DFT results

| compound | symmetry | functional | result |
|---|---|---|---|
| C₆H₆CdINO₃ | P1̄, triclinic | r²SCAN+rVV10 | H–O nearest-neighbor distance 0.97 Å; H–C nearest-neighbor distance 1.08 Å; C–O nearest-neighbor distance 1.25 Å; N–C nearest-neighbor distance 1.33 Å; distance between nearest carbon atoms 1.39 Å; N–Cd nearest-neighbor distance 2.29 Å |
| Pd₂PtSn | F4̄3m, cubic | r2SCAN meta-GGA | unscreened Drude plasma frequency ħω_p 7.07 eV; lowest bulk plasmon energy 17.70 eV; localized surface plasmon resonance quality factor −ε_1/ε_2 at 633 nm 0.68; solar absorptivity of the opaque material 33 %; visible light transmittance of a 10 nm film 40 %; average interband ε₂ between 800 and 2500 nm 15 |